Calculated properties

Crystal	Space group	Case	Theory	Remark	Result
In$_2$O$_3$ (amorphous)	-	O atom (neighbours In at 2.14 Å (which has 6 O), In at 2.16 Å (6 O), In at 2.16 Å (6 O), In at 2.20 Å (6 O)), defect-free, melt-quenched sample 5, broadened by 1 eV, energy scale aligned to the experimental peak of ZnO	r2SCAN with a full core hole	not checked against measurements; a learned potential made the glass	peak cross-section of the O K-edge absorption (1st of 2 peaks) 1.42 Mb; peak cross-section of the O K-edge absorption (2nd of 2 peaks) 0.93 Mb
N(Si)2(Ga) dangling-bond defect near the interfaces of Si$_3$N$_4$ with the polar faces of Al$_{0.25}$Ga$_{0.75}$N	-	1.4 Å into the amorphous Si3N4 from interface 1, the metal face, (0001), of Al0.25Ga0.75N against Si3N4, total charge 0, reaction: N-H + H′2 → N-H′ + HH′	r2SCAN	one path at one site in one model; more than one step, with one saddle converged; not checked against measurements	forward barrier 1.66 eV; reverse barrier 1.66 eV
solid Fe(C7H7O2)2 (C7H7O2 has SMILES COC([O-])=C1C=CC=C1)	-	crystal of discrete molecules packed in C2/c, 4 f.u. in the primitive cell	r2SCAN-D4//rev-vdW-DF2	the same calculation in rev-vdW-DF2 missed its lab check on differences between like compounds	static sublimation energy (no vibrations) 116.7 kJ/mol; sublimation enthalpy at 298 K (estimated as the static energy minus 2RT) 111.7 kJ/mol; D4 dispersion part of the static sublimation energy 64.1 kJ/mol
bare molybdenum (110) substrate	-	band of the bend of OH bonded to three Mo (the higher in wavenumber of 2 such; one mode per cell) at the reacting site before the step OH* → O* + H* (earlier: OH is adsorbed alone), cell covering 1.1 square nanometres	r2SCAN+rVV10	not checked against measurements	infrared intensity (per cell, field normal to the surface) 0.0 km/mol
gas-phase abstraction Al(CH3CH(CH3)O)(CH3)2 + Cl → Al(CH3CH(CH3)O)(CH2)(CH3) + HCl	-	-	PBE0-D3(BJ)//ωB97X-D3(BJ)	-	reaction enthalpy at 298 K -20.2 kJ/mol
the gas-phase protolysis TiF4 + HBr → TiBrF3 + HF	-	-	ωB97X-D3(BJ)	-	H-F distance (new bond in the second product) 0.93 Å; H-F Mayer bond order (new bond in the second product) 0.97
a-In–Ga–Zn–O with cation ratio In:Ga:Zn = 3:1:1	-	O atom (bonded to 4 In; 2.64 Å from the defect) at an O vacancy holding one H (charge +1; as H on metal; the missing O was bonded to 4 In; nearest metals In at 2.1 Å, In at 2.3 Å, In at 2.3 Å, In at 2.5 Å and In at 3.1 Å)	r2SCAN	not checked against measurements; a learned potential made the glass; without the cell's charged background, about 0.2 eV higher per unit of positive charge; with the core hole its sign may differ	initial-state O 1s binding-energy shift (relative to its element's mean in the defect-free film) -0.27 eV; initial-state O 1s binding-energy shift (relative to the same atom without the defect) -0.24 eV
reaction Co(tmeda)(CH3)Cl* → Co(tmeda)Cl* + CH3* on Co(0001)	-	tmeda: tetramethylethylenediamine	harmonic transition-state theory on r2SCAN+rVV10//rev-vdW-DF2	the same calculation in rev-vdW-DF2 missed its lab check on barriers; only an estimate, as no saddle converged	log10 of the forward rate constant in s⁻¹ (200 °C) 7.0; log10 of the forward rate constant in s⁻¹ (300 °C) 7.9; log10 of the forward rate constant in s⁻¹ (400 °C) 8.6
CHCHCHCHCHCH* + O* → CHCHCHCCHCH* + OH* step on the (100) surface of Rh	-	-	r2SCAN+rVV10//rev-vdW-DF2	the same calculation in rev-vdW-DF2 missed its lab check	activation barrier from the separately adsorbed reactants 1.69 eV
amorphous In-Ga-Zn oxide (In:Ga:Zn = 2:1:3)	-	H atom (neighbours Zn at 1.65 Å (which has 3 O), Zn at 1.67 Å (3 O); nearest O at 2.69 and 2.85 Å) at an O vacancy holding two H (charge +2; as one H on metal and a hydroxyl; the missing O was bonded to 1 Ga and 3 Zn; nearest metals Zn at 1.9 Å, Zn at 2.0 Å, Zn at 2.3 Å, Ga at 3.1 Å and Zn at 3.4 Å)	LAK on r2SCAN geometries	such values missed their lab check, which had only other elements; a learned potential made the glass	quadrupole coupling C_Q of ²H 0.059 MHz; field-gradient asymmetry η 0.62
gaseous YCl	-	name: yttrium monochloride	binary-encounter-Bethe (BEB) theory on G0W0 levels//ωB97X-D3(BJ)	not checked against measurements	peak total electron-impact ionization cross section 9.98 Å²; electron energy at the peak of the ionization cross section 51 eV
one NO molecule on monolayer h-BN (free-standing) with a bicyclic 10-atom pore, one H on each of its 8 edge atoms	-	transition state for passage through the defect, whose two faces differ after relaxation, one taken as the upper	HSE06-D3(BJ) on r2SCAN+rVV10 geometries	-	net spin moment 1 μB; calculated gap between the filled and empty levels at Γ (in a periodic sheet of 94 atoms) 2.81 eV
hexagonal ZrB$_2$	P6/mmm	interstitial Fe diffusion	optB86b-vdW on r2SCAN geometries	not checked against measurements; may not be converged with the cell's size	solution energy at the highest saddle (against bulk Fe) 8.16 eV
cassiterite (SnO$_2$)	-	O-site N next to O-site N, charge 0, spin 1, about C2h symmetry, nucleus: O with 3 Sn at 2.06 to 2.07 Å, 2.93 Å from the atom with the most spin, mean of 4 alike	r2SCAN on HSE06 geometries	-	quadrupole coupling eQVzz/h of ¹⁷O 6.20 MHz; net spin on the atom (in its Voronoi cell) 0.015 electrons
amorphous Ga-Zn mixed oxide with a molar Ga-to-Zn ratio of 5:1	-	Ga atom (neighbours O at 1.83, 1.84 and 1.91 Å; H at 1.55 Å; nearest metal Ga at 2.98 Å; 1.55 Å from the defect) at interstitial H (charge -1; as H on metal; nearest metals Ga at 1.6 Å, Zn at 2.2 Å, Zn at 2.8 Å, Ga at 2.9 Å and Ga at 3.0 Å)	r2SCAN	such values missed their lab check; a learned potential made the glass; usually not the lowest form at this charge	quadrupole coupling C_Q of ⁷¹Ga -18.9 MHz; field-gradient asymmetry η 0.77
orthorhombic-phase Hf$_{0.5}$Zr$_{0.5}$O$_2$ with TiN(111) top and bottom electrodes and 5.6 O atoms added per nm²	-	Hf atom (bonded to 5 O at 2.03 to 2.17 Å and 1 F at 2.15 Å; bonded to the added F; 3.0 Å into the orthorhombic Hf0.5Zr0.5O2 from the electrode's outer plane that the polarization points towards) at interstitial F (2.4 Å into the orthorhombic Hf0.5Zr0.5O2 from the electrode's outer plane that the polarization points towards) in a stack	r2SCAN ΔSCF	atoms' shifts narrowly missed their lab check; one small model of the interface; the oxide has a head-to-head domain wall; a final state screened by an electron from the metal, up to 1 eV under the poorly screened one; the oxide's binding energies are probably too high	difference of the Hf 4f binding energy from that of gaseous HfF4 (the solid's counted from the Fermi level, and the gas's from the vacuum level) -8.41 eV
amorphous Ga-Zn mixed oxide with a molar Ga-to-Zn ratio of 1:2	-	O atom (neighbours Ga at 1.83 Å (which has 4 O), Ga at 1.95 Å (5 O), Zn at 2.14 Å (4 O), Zn at 2.37 Å (5 O); 2.97 Å from the defect) at an O vacancy (charge +2; the missing O was bonded to 2 Ga and 1 Zn; nearest metals Zn at 2.8 Å, Ga at 2.9 Å, Ga at 3.0 Å, Zn at 3.0 Å and Ga at 3.3 Å), broadening width 1 eV, energies corrected to reproduce the experimental peak in ZnO	LAK with a full core hole on r2SCAN geometries	not checked against measurements; a learned potential made the glass; includes a lasting rearrangement of the glass	peak cross-section of the O K-edge absorption (1st of 2 peaks) 1.28 Mb; peak cross-section of the O K-edge absorption (2nd of 2 peaks) 0.48 Mb
ferroelectric o-phase (Pca21) Hf$_{0.5}$Zr$_{0.5}$O$_2$ (001) layer between two grounded W (110) contacts	-	8 cation planes thick, ordered alloy, bcc W strained to fit the film, abrupt single-domain model, polarization counted from cubic fluorite, with Sc in place of all the outermost cations and 1/2 O removed for each outermost cation at its top interface, polarized away from the top interface, planes counted from the interface that the polarization points away from	r2SCAN+rVV10	not checked against measurements	density of states at the Fermi level in cation plane 7 0.0086 per eV per cation; density of states at the Fermi level in cation plane 8 0.22 per eV per cation
Mo at the Si site near the interface of a-SiO$_2$ on ML MoS$_2$	-	site in the amorphous SiO$_2$ film, 6.9 Å off interface 2, CN = 4 (O)	HSE06+D3(BJ)	one site in one model; one charge is only metastable; includes a wider rearrangement of the stack; this method missed its lab check	transition level above valence band of monolayer MoS2 (0/-1) 3.51 eV; transition level below conduction band of monolayer MoS2 (0/-1) -1.39 eV; transition level above valence band of amorphous SiO2 (0/-1) 6.25 eV; transition level below conduction band of amorphous SiO2 (0/-1) 1.22 eV
3C-GaP	-	vacancy on the Ga sublattice next to P-site S, ground-state configuration in each charge state	HSE06	not checked against measurements	lowest principal value of the elastic dipole (positive if it expands the crystal) (charge -2, Fermi level at the valence band top) -6.5 eV; middle principal value of the elastic dipole (positive if it expands the crystal) (charge -2, Fermi level at the valence band top) -6.5 eV; highest principal value of the elastic dipole (positive if it expands the crystal) (charge -2, Fermi level at the valence band top) -5.6 eV
a free-standing (-111) film of 5 cation layers cut from monoclinic (P21/c) ZrO2	-	with 4 × (O replaced by NH) on each face per 44 Å² cell	one-shot HSE06 on r2SCAN+rVV10 orbitals and geometries	not checked against measurements; sensitive to the arrangement of H	change in ionisation energy from the bare film (from the bulk band edge, mean of both faces) -2.12 eV
w-AlN	-	Al-site Mg next to Al-site Ca, charge +1, spin 3/2, about Cs symmetry, nucleus: Al with 4 N at 1.86 to 1.89 Å, 1.86 Å from the atom with the most spin, mean of 2 alike	r2SCAN on HSE06 geometries	a state with opposed spins is lower; the ground state is unsure; the isotropic part lacks core polarization	isotropic ²⁷Al hyperfine coupling a -8.76 MHz; axial ²⁷Al hyperfine coupling b (A∥ = a + 2b) 0.22 MHz
low quartz (SiO$_2$)	-	Si-site Sn next to O-site S, charge +3, spin 1/2, about C1 symmetry, nucleus: O with 2 Si at 1.62 Å, 2.86 Å from the atom with the most spin	r2SCAN on HSE06 geometries	in a test radical the isotropic part was over 25% off the all-electron value	isotropic ¹⁷O hyperfine coupling a -17.6 MHz; axial ¹⁷O hyperfine coupling b (A∥ = a + 2b) -3.96 MHz
monoclinic HfO2	P21/c	C on O's site next to Sn on Hf's site, charge +1, spin 1/2, on the O site with 3 Hf at a mean 2.08 Å, about C1 symmetry, nucleus: Hf with 6 O at 2.04 to 2.17 Å and 1 C at 2.33 Å, 2.33 Å from the atom with the most spin	HSE06	this charge is never the stable one; the isotropic part lacks core polarization	isotropic ¹⁷⁷Hf hyperfine coupling a 5.46 MHz; axial ¹⁷⁷Hf hyperfine coupling b (A∥ = a + 2b) 10.3 MHz
diamond cubic Si	-	Cl interstitial defect, charge 0, spin 1/2, about C2 symmetry, nucleus: Si with 4 Si at 2.33 to 2.36 Å, 5.51 Å from the atom with the most spin, mean of 4 alike	PBEsol on HSE06 geometries	the cell is far too small for this state; sensitive to the k-mesh	net spin on the atom (in its Voronoi cell) 0.006 electrons
bare Ir(111)	-	band of the antisymmetric C-H stretch of CH2 bonded to C and Ir (one mode per cell) at the reacting site before the step Et* + H* → C2H6 (earlier: C2H6 dissociates at a bond to H), 1.0 nm² cell	r2SCAN+rVV10	not checked against measurements	infrared intensity (per cell, field normal to the surface) 0.1 km/mol
α-GaN	-	Ga-site B	DD-RSH-CAM	-	emission width at 300 K (electron capture at charge +1) 0.67 eV
gas-phase dissociative ionization e⁻ + Y(NH2)(NMe2)2 → Y(NH2)(NMe2)⁺ + NMe2 + 2 e⁻	-	-	PBE0-D3(BJ)//ωB97X-D3(BJ)	not checked against measurements	thermochemical threshold energy at 0 K 8.71 eV
TiAl3	I4/mmm	He migration by the interstitial mechanism, in the slowest direction, along [001]	r2SCAN + harmonic transition-state theory	not checked against measurements; most of the impurity would be trapped at vacancies, so a measured diffusivity would be lower	log10 of the diffusivity in m²/s (100 °C) -17.8; log10 of the diffusivity in m²/s (400 °C) -12.1; log10 of the diffusivity in m²/s (800 °C) -9.4; activation energy of diffusion (Arrhenius slope at 400 °C) 0.96 eV; log10 of the diffusion prefactor D0 in m²/s (400 °C) -4.9
Si$_3$Ge (P-4m2) doped with nitrogen to 2.5×10²⁰ cm⁻³ (0.694% of the silicon sites)	-	ordered alloy, periodic array of neutral dopants, site beside 4 Si, at the undoped r2SCAN lattice, a competing form, site symmetry -42m	r2SCAN	not checked against measurements	energy relative to the preferred form with site symmetry m 0.33 eV; mean nearest-neighbor distance of N 2.037 Å; displacement of N from the lattice site 0.00 Å
a-In–Ga–Zn–O with cation ratio In:Ga:Zn = 2:3:1	-	In atom (bonded to 6 O at 2.10 to 2.47 Å), defect-free, melt-quenched sample 3	LAK on r2SCAN geometries	such values missed their lab check, which had only other elements; a learned potential made the glass; the sign means little, as η is near 1	quadrupole coupling C_Q of ¹¹⁵In -286 MHz
a-In–Ga–Zn–O with cation ratio In:Ga:Zn = 3:2:1	-	O atom (bonded to 3 In and 1 Zn; 2.53 Å from the defect) at an O vacancy holding two H (charge +2; as one H on metal and a hydroxyl; the missing O was bonded to 2 In and 1 Ga; nearest metals In at 2.0 Å, In at 2.1 Å, Ga at 2.8 Å, Ga at 3.0 Å and Ga at 3.4 Å)	LAK on r2SCAN geometries	such values missed their lab check; a learned potential made the glass	quadrupole coupling C_Q of ¹⁷O 2.74 MHz